Calculations on a La substitutional on Pd in Pd2Si (No. 189) (most favorable crystallographically distinct site, rich conditions limited only by the pure elements or spontaneous vacancies, no other intermetallics or compounds included) with RPBE on r²SCAN geometries (remark: not checked against measurements) yield a solution energy of La under Pd-rich conditions, relative to bulk La of 0.09 eV and a solution energy of La under Si-rich conditions, relative to bulk La of -0.90 eV.
Calculations on I at a vacancy trap on the Ni sublattice of AlNi (No. 221) (I neighboring 8 Al and 6 Ni, vacancy creation included, reference states: I2(g) for added I, elemental nickel for removed Ni) with r2SCAN (remark: not checked against measurements) yield a solution energy without ZPE correction of 6.87 eV and a zero-point-corrected energy of solution ΔE_sol of 6.89 eV.
Calculations on an Ni-atom interstitial in amorphous SiCN:H film material with hydrogen concentration of 21 at.% (total charge +1, E_F halfway between the band edges, sample mean over cells with the metal at each cell's lowest-energy site) with HSE06 on r²SCAN geometries (remark: not checked against measurements; the glass is a bond-switching model; the guest binds to a flaw of the glass in some cells; the glass settled further in some cells) yield a solution energy relative to an isolated Ni atom of -2.52 eV.
Calculations on a Be substitutional on Si in CoSi2 (No. 225) (element-rich limits at μ_i = μ_i(pure element) or where a vacancy formation energy reaches zero, other compounds neglected) with r2SCAN (remark: not checked against measurements) yield a solution energy of Be under Co-rich conditions, relative to bulk Be of 0.54 eV and a solution energy of Be under Si-rich conditions, relative to bulk Be of 1.16 eV.
With r2SCAN, we obtain for a Bi substitutional on N in NNb2 (No. 162) (most stable of the symmetry-inequivalent sites) (remark: not checked against measurements) a dissolution energy of Bi with bulk Bi and N2 as reference states of 10.63 eV.
Calculations on Pd on Si's site in RhSi (Pnma) with r2SCAN (remark: not checked against measurements) yield a dissolution energy of Pd with elemental bulk Pd and Si as reference states of 3.04 eV.
With RPBE on r²SCAN geometries, we obtain for an Au substitutional on N in MoN (No. 62) (element-rich limits at μ_i = μ_i(pure element) or where a vacancy formation energy reaches zero, other compounds neglected) (remark: not checked against measurements; the perfect host can distort, which makes this less sure) a solution energy of Au under Mo-rich conditions, relative to bulk Au of 5.94 eV and a solution energy of Au under N-rich conditions, relative to bulk Au of 6.38 eV.
With r2SCAN, we obtain for a K substitutional on Ta in B2Ta (No. 191) (remark: not checked against measurements; the ideal crystal is unstable in this method) a dissolution energy of K with elemental bulk K and Ta as reference states of 4.56 eV.